First-principles data

Crystal  Space group  Theory  Result
MnYSr2S5  Cmc2_1  r2SCAN  main component Vzz of the EFG tensor at Y 2.24 ×10²¹ V/m²; asymmetry parameter η of the Y EFG tensor 0.01; main component Vzz of the EFG tensor at Mn 7.56 ×10²¹ V/m²; asymmetry parameter η of the Mn EFG tensor 0.63; absolute value of the nuclear quadrupole coupling constant of manganese 60.3 MHz; highest zero-field quadrupole resonance frequency of the Mn nuclei 17.0 MHz
MgThGd2  P4/mmm  r2SCAN  main component Vzz of the EFG tensor at Gd 2.15 ×10²¹ V/m²; asymmetry parameter η of the Gd EFG tensor 0.02; absolute value of the nuclear quadrupole coupling constant of gadolinium 66.1 MHz; highest zero-field quadrupole resonance frequency of the Gd nuclei 33.1 MHz; main component Vzz of the EFG tensor at Th -2.73 ×10²¹ V/m²; asymmetry parameter η of the Th EFG tensor 0.47
Sc2Ni3Si4  Cmce  r2SCAN  main component Vzz of the EFG tensor at Sc 2.57 ×10²¹ V/m²; asymmetry parameter η of the Sc EFG tensor 0.83; absolute value of the nuclear quadrupole coupling constant of scandium 13.7 MHz; highest zero-field quadrupole resonance frequency of the Sc nuclei 2.71 MHz
PaBiO4  I4_1/amd  r2SCAN  main component Vzz of the EFG tensor at Bi -0.33 ×10²¹ V/m²; asymmetry parameter η of the Bi EFG tensor 0.00; absolute value of the nuclear quadrupole coupling constant of bismuth 3.33 MHz; highest zero-field quadrupole resonance frequency of the Bi nuclei 0.555 MHz; main component Vzz of the EFG tensor at Pa -4.16 ×10²¹ V/m²; asymmetry parameter η of the Pa EFG tensor 0.00